ordered HgS₀.₄Te₀.₆ (I4̄m2), (100) facet, 4.4 Å film / DFT-LDA (remark: doubtful: the cells may differ in a second way, such as a distortion that only some of them made, so their differences needn't come from the stated change) / calculated smallest direct gap 0.778 eV